## Cd16ZnBe7O24 in Pm, #6
r²SCANh results
bandgap calculated with spin–orbit coupling (SOC): 1.91 eV
crystal density: 6.52 g cm⁻³
decomposition energy (negative if stable): 88 meV per atom

## Ag8Al7O12(AsO4) in P1
r²SCANh results
bandgap calculated with spin–orbit coupling (SOC): 2.07 eV
crystal density: 5.66 g cm⁻³
decomposition energy (negative if stable): 125 meV per atom

## Ag16InGa8Al7Se32 in I-4, #82
HSEsol results
bandgap calculated with spin–orbit coupling (SOC): 1.63 eV
crystal density: 5.47 g cm⁻³
decomposition energy (negative if stable): 1 meV per atom

## Ba6Mo3SeO18 in R3, #146
HSE06 results
bandgap calculated with spin–orbit coupling (SOC): 4.32 eV
crystal density: 5.94 g cm⁻³
decomposition energy (negative if stable): 51 meV per atom

## PbMg8Cd7O16 in P-1
r²SCANh results
bandgap calculated with spin–orbit coupling (SOC): 2.27 eV
crystal density: 6.60 g cm⁻³
decomposition energy (negative if stable): 109 meV per atom

## MgZn7Se8 in F-43m
HSE06 results
bandgap calculated with spin–orbit coupling (SOC): 2.35 eV

## Gd16Bi15GaO48 in R3, #146
HSE06 results
bandgap calculated with spin–orbit coupling (SOC): 3.56 eV

## LaY17Ir6O36 in P1, #1
r²SCANh results
bandgap calculated with spin–orbit coupling (SOC): 3.28 eV
crystal density: 6.86 g cm⁻³
decomposition energy (negative if stable): 61 meV per atom

## ZrBe8Sn7As12P4 in P1, #1
r²SCANh results
bandgap calculated with spin–orbit coupling (SOC): 1.32 eV
crystal density: 4.86 g cm⁻³
decomposition energy (negative if stable): 69 meV per atom

## Be16Si16As16P15N in P1, #1
r²SCANh results
bandgap calculated with spin–orbit coupling (SOC): 1.71 eV
crystal density: 3.40 g cm⁻³
decomposition energy (negative if stable): 37 meV per atom

## La24YIn7O48 in Cm, #8
r²SCANh results
bandgap calculated with spin–orbit coupling (SOC): 4.14 eV
crystal density: 6.32 g cm⁻³
decomposition energy (negative if stable): 37 meV per atom

## Sr4Ca3CdCo4(PO4)8 in P1, #1
r²SCAN+U results
bandgap calculated with spin–orbit coupling (SOC): 3.61 eV

## BiIn31Te32S16 in Cm, #8
HSEsol results
bandgap calculated with spin–orbit coupling (SOC): 1.46 eV
crystal density: 5.35 g cm⁻³
decomposition energy (negative if stable): 52 meV per atom

## Be8Cd7ZnSn16P32 in P-4
r²SCANh results
bandgap calculated with spin–orbit coupling (SOC): 1.69 eV
crystal density: 4.45 g cm⁻³
decomposition energy (negative if stable): 28 meV per atom

## Cu24AsP7Se16S16 in Cm
r²SCANh results
bandgap calculated with spin–orbit coupling (SOC): 1.21 eV
crystal density: 4.95 g cm⁻³
decomposition energy (negative if stable): 24 meV per atom

## Zn8Si8Sb3As12P in C2
r²SCANh results
bandgap calculated with spin–orbit coupling (SOC): 1.51 eV
crystal density: 4.77 g cm⁻³
decomposition energy (negative if stable): 31 meV per atom